Calculated properties

| Crystal | Space group | Method | Result |
|---|---|---|---|
| Al4AsN3 | P-43m | MACE-MPA-0 (machine-learned potential) | volume 12.9 Å³/atom |
| Gd2Cu9Mn3P7 | Pm | PBE+U | lattice constant a 9.544 Å; lattice constant b 3.796 Å; lattice constant c 9.551 Å; β of the conventional cell 120.0 ° |